glassy Al₃O₃N, reaction Al-N + H2 → Al-H + H-N of one molecule with one Al-N bond, once reacted, for a typical 1.97 Å bond whose attacked Al has 3 O and 2 N neighbours and whose leaving N has 4 Al neighbours at 88°, 98° and 124° to the bond by r²SCAN+rVV10 (remark: a learned potential made the glass; other bonds change too) -> distance between the attacked Al and the leaving N 2.71 Å, d(Al–H) between the attacked atom and the attacking atom from the molecule 1.64 Å, interatomic distance between the reacting molecule's attacking H and the migrating H 2.01 Å, N···H distance (leaving atom to transferred atom) 1.03 Å